Relaxed structures from a DFT study of N on C's site at the Si core of the 30° Shockley partial in SiC (F-43m)

They can include metastable forms and reference structures, such as a clean host or a free molecule. Learned potentials proposed many of the starting structures, and made any amorphous part.

The defect in the dipole's cell (C287NSi288, charge +1), relaxed in r2SCAN:
576
Lattice="16.4965 -15.1155 0.7512 15.6266 15.1155 -0.6638 0 0 12.3218" pbc="T T T"
C 9.608 7.23 -0.274
Si 20.337 5.349 -0.166
C 20.322 7.225 -0.171
Si 11.404 7.853 -0.19
Si 22.09 7.86 -0.227
C 11.423 9.75 -0.17
C 16.856 2.197 -0.054
Si 13.272 2.825 -0.092
Si 18.616 2.831 -0.079
C 13.223 4.711 -0.143
C 18.573 4.713 -0.123
Si 15.003 5.337 -0.122
C 14.987 7.224 -0.133
Si 16.766 7.85 -0.128
C 16.771 9.736 -0.104
Si 13.22 10.37 -0.108
Si 18.548 10.362 -0.123
C 18.569 12.246 -0.071
Si 11.667 0.3 0.041
Si 16.935 0.311 0.03
C 13.268 12.263 -0.038
Si 15.069 12.897 -0.018
C 9.974 -0.363 0.115
Si 9.988 -2.252 0.229
Si 20.632 -2.19 0.177
C 22.52 -5.331 0.317
C 24.32 -2.757 0.33
Si 8.253 -4.815 0.366
Si 24.314 -4.684 0.386
C 8.273 -2.996 0.361
C 6.464 -5.394 0.454
Si 4.706 -2.235 0.548
Si 26.141 -2.174 0.647
C 4.735 -0.338 0.658
Si 3.048 0.318 0.744
C 31.681 -0.321 0.844
Si 29.93 0.317 0.896
C 3.235 2.21 0.914
C 26.288 -0.259 0.951
Si 5.058 2.82 0.974
Si 26.544 2.901 1.132
C 5.097 4.714 1.058
C 26.53 4.752 1.169
Si 6.904 5.319 1.189
Si 8.708 7.872 1.24
C 7.368 -0.503 1.259
C 8.785 2.145 1.317
N 24.754 2.349 1.256
C 10.525 4.702 1.328
Si 22.988 5.392 1.287
C 22.985 7.252 1.296
Si 10.565 2.809 1.384
Si 21.265 2.852 1.403
C 15.904 4.71 1.427
C 21.236 4.729 1.366
Si 12.313 5.334 1.381
Si 17.675 5.34 1.417
C 12.304 7.226 1.364
C 17.658 7.223 1.407
Si 14.092 7.851 1.405
Si 19.431 7.851 1.38
C 14.106 9.742 1.431
C 19.431 9.73 1.399
Si 15.892 10.369 1.447
C 23.097 -0.288 1.485
Si 19.598 0.319 1.55
C 14.181 2.195 1.472
C 19.519 2.205 1.466
Si 15.951 2.826 1.473
C 15.933 12.26 1.509
Si 17.721 12.894 1.497
C 12.525 -0.325 1.619
C 17.846 -0.318 1.583
Si 9.001 0.269 1.571
Si 14.279 0.31 1.582
Si 24.731 0.526 1.61
C 14.396 -12.902 1.693
Si 16.186 -12.271 1.672
C 16.229 -10.381 1.731
Si 18.019 -9.754 1.742
Si 16.22 -4.72 1.738
C 16.173 -2.834 1.688
Si 12.609 -2.209 1.706
Si 17.942 -2.204 1.683
Si 12.693 -9.738 1.779
C 12.686 -7.862 1.797
C 18.032 -7.863 1.765
Si 14.465 -7.232 1.765
Si 19.821 -7.237 1.8
C 14.445 -5.349 1.752
C 19.813 -5.343 1.78
Si 10.888 -4.734 1.816
Si 21.6 -4.711 1.828
C 10.855 -2.853 1.781
C 21.562 -2.814 1.763
Si 7.359 -2.304 1.841
Si 23.34 -2.16 1.784
C 23.415 -7.884 1.918
Si 9.136 -7.246 1.897
C 9.125 -5.381 1.909
C 25.22 -5.328 1.962
Si 5.575 -4.764 2.009
C 5.59 -2.893 2.037
Si 27.025 -4.725 2.108
Si 5.797 0.274 2.114
C 27.063 -2.823 2.182
Si 28.885 -2.217 2.26
C 2.188 -0.326 2.277
Si 0.442 0.315 2.327
C 29.026 -0.319 2.414
Si 27.298 0.322 2.506
C 5.988 2.153 2.505
C 27.35 2.226 2.64
Si 25.666 5.39 2.737
Si 7.816 2.744 2.78
C 7.813 4.664 2.766
C 23.886 4.784 2.802
Si 9.606 5.32 2.84
C 9.608 7.229 2.807
C 22.176 2.224 2.931
Si 23.877 2.953 2.857
C 13.22 4.707 2.938
Si 20.339 5.352 2.915
C 14.987 7.224 2.948
C 20.324 7.23 2.908
Si 11.403 7.855 2.89
Si 22.093 7.868 2.852
C 11.419 9.755 2.91
Si 22.218 0.331 3.042
C 11.483 2.184 2.967
C 16.858 2.198 3.024
Si 13.266 2.819 2.991
Si 18.617 2.833 3.001
C 18.575 4.715 2.956
Si 15.002 5.336 2.959
Si 16.768 7.852 2.953
C 16.777 9.74 2.976
Si 13.216 10.371 2.973
Si 18.558 10.367 2.958
C 13.258 12.265 3.045
C 18.6 12.258 3.008
C 15.192 -0.321 3.127
C 20.487 -0.308 3.118
Si 11.584 0.302 3.133
Si 16.944 0.312 3.109
Si 15.058 12.897 3.064
C 17.056 -12.904 3.201
Si 13.527 -12.262 3.249
Si 18.856 -12.275 3.213
C 13.511 -2.841 3.245
C 18.856 -2.831 3.248
Si 15.272 -2.206 3.216
C 9.79 -0.343 3.216
C 13.562 -10.376 3.303
C 18.904 -10.384 3.283
Si 20.702 -9.763 3.338
Si 15.348 -9.748 3.281
C 15.353 -7.861 3.302
Si 17.136 -7.234 3.301
C 11.786 -5.359 3.341
C 17.121 -5.346 3.287
Si 13.553 -4.722 3.294
Si 18.902 -4.719 3.304
Si 9.944 -2.219 3.314
Si 20.629 -2.195 3.265
C 10.032 -7.868 3.409
C 20.721 -7.864 3.354
Si 11.804 -7.233 3.351
Si 22.516 -7.24 3.43
C 22.522 -5.328 3.397
C 24.332 -2.746 3.407
C 6.456 -5.376 3.534
Si 8.218 -4.735 3.453
Si 24.318 -4.68 3.465
C 8.18 -2.819 3.452
Si 4.768 -2.243 3.624
Si 26.179 -2.188 3.729
C 4.946 -0.35 3.715
Si 3.146 0.303 3.807
C 31.652 -0.322 3.929
C 26.414 -0.313 4.043
Si 29.906 0.317 3.988
Si 24.776 0.535 3.965
C 3.259 2.198 3.987
Si 5.072 2.809 4.048
C 5.103 4.709 4.13
Si 26.542 2.912 4.232
C 24.785 2.35 4.339
C 26.552 4.774 4.253
Si 6.906 5.317 4.266
Si 8.708 7.872 4.32
C 8.75 2.126 4.417
C 10.517 4.693 4.411
C 21.236 4.728 4.444
Si 22.991 5.389 4.377
C 12.302 7.223 4.443
C 22.986 7.251 4.371
C 19.518 2.205 4.543
Si 10.552 2.796 4.471
Si 21.267 2.85 4.489
C 15.905 4.71 4.507
Si 12.31 5.329 4.461
Si 17.676 5.339 4.497
C 17.658 7.222 4.488
Si 14.091 7.85 4.485
Si 19.431 7.849 4.461
C 14.106 9.741 4.51
C 19.428 9.727 4.484
Si 15.893 10.368 4.526
C 23.2 -0.267 4.589
Si 14.283 0.309 4.644
Si 19.588 0.32 4.641
C 14.184 2.195 4.55
Si 15.953 2.825 4.552
C 15.935 12.259 4.583
Si 17.723 12.895 4.568
C 12.532 -0.328 4.667
C 17.838 -0.318 4.667
C 14.383 -12.902 4.771
Si 16.178 -12.27 4.751
C 16.226 -10.38 4.811
Si 18.016 -9.751 4.823
C 18.031 -7.861 4.845
Si 14.467 -7.228 4.848
C 14.446 -5.346 4.836
Si 16.22 -4.718 4.82
C 10.856 -2.858 4.835
C 16.172 -2.834 4.771
C 21.576 -2.806 4.843
Si 12.61 -2.212 4.773
Si 17.94 -2.203 4.766
Si 8.928 0.261 4.823
Si 12.697 -9.729 4.864
C 12.692 -7.853 4.88
Si 19.821 -7.235 4.881
C 19.815 -5.34 4.861
Si 10.889 -4.737 4.883
Si 21.604 -4.705 4.909
Si 23.364 -2.143 4.872
C 23.416 -7.886 4.997
Si 9.137 -7.248 4.959
C 9.126 -5.385 4.954
C 25.218 -5.329 5.043
Si 5.573 -4.769 5.101
Si 7.336 -2.297 5.103
Si 27.023 -4.728 5.196
C 5.577 -2.903 5.15
C 27.06 -2.832 5.279
C 2.2 -0.324 5.321
Si 28.878 -2.212 5.35
Si 0.449 0.315 5.383
Si 5.72 0.29 5.368
C 29.003 -0.315 5.518
Si 27.252 0.336 5.606
C 5.955 2.178 5.604
C 7.339 -0.491 5.682
C 27.376 2.231 5.733
C 7.807 4.673 5.848
Si 25.658 5.394 5.816
Si 7.797 2.759 5.871
Si 23.892 2.914 5.905
C 23.883 4.78 5.892
Si 9.604 5.322 5.922
C 9.607 7.23 5.887
Si 22.092 7.858 5.934
C 11.5 2.185 6.045
C 22.163 2.227 6.017
C 13.223 4.711 6.018
C 18.575 4.713 6.037
Si 15.003 5.337 6.039
Si 20.34 5.347 5.997
C 14.987 7.224 6.028
C 20.323 7.224 5.989
Si 11.404 7.853 5.971
Si 16.767 7.85 6.033
C 11.423 9.749 5.991
Si 18.548 10.361 6.039
Si 22.256 0.344 6.103
C 16.857 2.197 6.106
Si 13.273 2.825 6.069
Si 18.618 2.831 6.082
C 16.771 9.736 6.057
Si 13.22 10.369 6.053
C 18.569 12.246 6.09
C 13.267 12.262 6.123
Si 15.068 12.897 6.143
C 15.175 -0.319 6.21
C 20.505 -0.303 6.181
Si 11.667 0.3 6.202
Si 16.935 0.311 6.191
C 17.058 -12.905 6.274
Si 13.529 -12.264 6.338
Si 18.858 -12.276 6.286
C 13.501 -2.835 6.326
C 18.858 -2.83 6.327
Si 15.265 -2.204 6.297
Si 20.632 -2.189 6.339
C 9.974 -0.363 6.276
C 13.567 -10.376 6.386
C 18.905 -10.385 6.358
Si 20.703 -9.768 6.415
Si 15.348 -9.748 6.363
C 15.356 -7.861 6.383
C 20.721 -7.869 6.433
Si 11.8 -7.228 6.432
Si 17.137 -7.233 6.382
C 11.777 -5.35 6.423
C 17.122 -5.346 6.368
Si 13.548 -4.719 6.375
Si 18.903 -4.718 6.384
Si 9.988 -2.252 6.39
C 10.024 -7.852 6.491
Si 22.515 -7.243 6.51
C 22.52 -5.333 6.478
Si 8.253 -4.815 6.527
Si 24.314 -4.684 6.547
C 8.274 -2.996 6.521
C 24.321 -2.759 6.492
C 6.465 -5.396 6.613
Si 4.706 -2.235 6.709
Si 26.149 -2.176 6.812
C 4.734 -0.338 6.819
Si 3.047 0.318 6.905
C 31.681 -0.322 7.005
C 26.301 -0.284 7.115
Si 29.929 0.317 7.057
C 3.234 2.21 7.074
Si 5.057 2.82 7.135
C 5.097 4.713 7.219
Si 26.525 2.898 7.3
C 26.546 4.767 7.331
Si 6.903 5.318 7.35
C 7.368 -0.503 7.42
C 24.754 2.348 7.423
Si 8.708 7.871 7.401
C 8.785 2.145 7.478
Si 10.565 2.809 7.545
C 10.525 4.702 7.489
C 21.238 4.727 7.528
Si 12.313 5.334 7.542
Si 22.994 5.389 7.452
C 12.304 7.226 7.525
C 22.985 7.253 7.458
Si 19.433 7.85 7.541
C 23.089 -0.309 7.649
C 14.183 2.195 7.634
C 19.519 2.204 7.627
Si 15.953 2.825 7.635
Si 21.271 2.847 7.565
C 15.905 4.71 7.588
Si 17.678 5.339 7.578
C 17.659 7.222 7.569
Si 14.092 7.851 7.566
C 14.105 9.742 7.593
C 19.431 9.729 7.56
Si 15.892 10.369 7.608
C 17.846 -0.318 7.743
Si 9 0.269 7.732
Si 14.28 0.31 7.743
Si 19.599 0.319 7.711
C 15.933 12.259 7.67
Si 17.72 12.894 7.658
Si 16.185 -12.271 7.833
C 16.173 -2.834 7.849
Si 17.942 -2.203 7.844
C 12.525 -0.325 7.78
Si 24.727 0.527 7.753
C 14.399 -12.902 7.854
C 16.23 -10.382 7.892
Si 18.018 -9.755 7.903
Si 12.693 -9.733 7.941
C 18.031 -7.864 7.926
Si 14.467 -7.229 7.926
C 14.446 -5.347 7.913
C 19.811 -5.347 7.941
Si 16.22 -4.719 7.899
C 10.855 -2.853 7.942
C 21.557 -2.823 7.923
Si 12.609 -2.209 7.867
Si 23.333 -2.161 7.944
C 12.691 -7.855 7.958
Si 19.82 -7.239 7.961
Si 10.888 -4.733 7.977
Si 21.597 -4.714 7.989
Si 7.359 -2.304 8.002
C 23.415 -7.885 8.079
Si 9.136 -7.245 8.059
C 9.125 -5.379 8.071
C 25.22 -5.33 8.123
Si 5.577 -4.766 8.17
C 5.59 -2.895 8.198
Si 27.025 -4.728 8.271
C 27.065 -2.833 8.346
Si 5.797 0.273 8.275
Si 28.884 -2.218 8.422
C 2.188 -0.326 8.438
Si 0.442 0.315 8.488
C 29.029 -0.322 8.576
Si 27.299 0.322 8.663
C 5.987 2.153 8.665
C 27.377 2.225 8.809
Si 7.816 2.744 8.941
C 7.812 4.664 8.927
Si 25.663 5.389 8.892
Si 23.89 2.945 8.994
C 23.88 4.795 8.981
Si 9.606 5.32 9.001
C 9.608 7.229 8.968
Si 22.095 7.866 9.015
C 11.483 2.184 9.127
C 22.167 2.222 9.106
C 13.22 4.707 9.099
C 18.577 4.714 9.118
Si 15.002 5.336 9.12
Si 20.342 5.35 9.075
C 14.988 7.224 9.109
C 20.326 7.228 9.07
Si 11.403 7.854 9.052
Si 16.768 7.851 9.113
C 16.778 9.74 9.137
C 11.419 9.753 9.073
Si 13.216 10.371 9.135
Si 18.558 10.367 9.118
Si 22.221 0.329 9.199
C 16.861 2.198 9.187
Si 13.266 2.819 9.152
Si 18.622 2.832 9.163
C 13.258 12.264 9.207
C 18.6 12.258 9.168
Si 15.058 12.897 9.225
C 15.193 -0.32 9.289
C 20.486 -0.311 9.279
Si 11.584 0.302 9.294
Si 16.945 0.312 9.27
C 17.056 -12.904 9.363
Si 13.53 -12.264 9.413
Si 18.855 -12.275 9.374
C 18.904 -10.384 9.444
Si 15.348 -9.748 9.441
C 17.12 -5.347 9.448
C 13.512 -2.84 9.406
C 18.854 -2.832 9.409
Si 15.272 -2.205 9.377
Si 20.627 -2.197 9.423
C 9.79 -0.343 9.377
C 13.567 -10.375 9.465
Si 20.701 -9.764 9.499
C 15.354 -7.861 9.463
C 20.72 -7.865 9.515
Si 11.804 -7.232 9.51
Si 17.136 -7.234 9.462
C 11.786 -5.357 9.502
Si 13.553 -4.722 9.454
Si 18.901 -4.72 9.464
Si 9.944 -2.219 9.475
C 10.033 -7.866 9.571
Si 22.516 -7.24 9.591
C 22.521 -5.329 9.558
Si 8.218 -4.735 9.614
Si 24.317 -4.68 9.625
C 8.18 -2.819 9.614
C 24.331 -2.749 9.568
C 6.457 -5.377 9.697
Si 4.768 -2.244 9.785
Si 26.179 -2.19 9.887
C 4.946 -0.35 9.876
Si 3.146 0.303 9.968
C 31.653 -0.322 10.092
Si 29.907 0.317 10.147
Si 24.772 0.517 10.118
C 3.259 2.198 10.149
C 26.419 -0.318 10.206
Si 5.072 2.809 10.208
C 5.103 4.709 10.292
Si 26.541 2.906 10.379
C 26.551 4.77 10.412
Si 6.906 5.318 10.427
C 24.787 2.332 10.529
Si 22.993 5.387 10.535
C 22.986 7.25 10.541
Si 8.708 7.872 10.48
C 8.75 2.127 10.577
Si 10.552 2.796 10.632
Si 21.273 2.848 10.647
C 10.517 4.693 10.572
C 21.238 4.727 10.61
Si 12.31 5.329 10.622
C 12.302 7.223 10.605
C 17.658 7.222 10.649
Si 14.091 7.849 10.645
Si 19.43 7.849 10.621
C 19.428 9.727 10.644
C 14.184 2.195 10.711
C 19.522 2.204 10.713
Si 15.953 2.825 10.713
C 15.905 4.71 10.668
Si 17.676 5.339 10.657
C 14.106 9.741 10.671
Si 15.893 10.368 10.687
C 15.935 12.259 10.744
Si 17.723 12.895 10.729
C 12.533 -0.328 10.828
C 17.839 -0.318 10.829
C 23.195 -0.276 10.755
Si 14.283 0.309 10.805
Si 19.588 0.318 10.8
C 14.388 -12.902 10.937
Si 16.18 -12.27 10.915
C 16.172 -2.834 10.932
Si 12.61 -2.212 10.934
Si 17.939 -2.204 10.926
C 16.227 -10.38 10.973
Si 18.016 -9.751 10.984
Si 12.697 -9.731 11.02
C 12.692 -7.854 11.041
C 18.031 -7.861 11.006
Si 14.467 -7.229 11.008
Si 19.821 -7.236 11.042
C 14.446 -5.346 10.996
C 19.814 -5.342 11.022
Si 10.889 -4.737 11.044
Si 16.22 -4.719 10.981
C 10.856 -2.858 10.997
C 21.573 -2.81 11.003
Si 23.36 -2.146 11.029
Si 8.928 0.262 10.984
Si 9.137 -7.248 11.118
C 9.126 -5.385 11.116
Si 21.603 -4.707 11.069
C 23.416 -7.885 11.158
C 25.218 -5.328 11.204
Si 5.573 -4.769 11.262
C 5.577 -2.903 11.311
Si 7.336 -2.297 11.264
Si 27.023 -4.728 11.357
C 27.058 -2.829 11.442
Si 28.878 -2.212 11.511
C 2.2 -0.324 11.483
Si 0.45 0.315 11.544
Si 5.72 0.29 11.528
C 29.002 -0.314 11.681
C 7.34 -0.49 11.843
Si 27.253 0.333 11.757
C 5.955 2.178 11.764
C 27.363 2.229 11.899
Si 7.797 2.759 12.032
Si 23.891 2.912 12.048
C 7.807 4.673 12.009
Si 25.66 5.393 11.967
C 23.89 4.763 12.066
Si 9.604 5.322 12.083
C 11.5 2.185 12.206
C 22.183 2.223 12.195
C 20.505 -0.303 12.343
Si 22.254 0.336 12.257
C 17.06 -12.904 12.437
Si 18.86 -12.276 12.448
C 15.175 -0.32 12.372
Si 13.53 -12.263 12.499
C 13.565 -10.377 12.546
C 18.906 -10.384 12.519
Si 15.349 -9.748 12.523
C 15.355 -7.861 12.543
Si 17.137 -7.234 12.543
C 17.122 -5.346 12.529
Si 13.547 -4.72 12.535
Si 18.903 -4.718 12.544
C 13.501 -2.836 12.487
C 18.858 -2.829 12.488
Si 15.265 -2.205 12.458
Si 20.704 -9.768 12.576
C 20.721 -7.868 12.594
Si 11.799 -7.229 12.59
C 11.777 -5.352 12.584
C 10.023 -7.856 12.652
Si 22.516 -7.242 12.671
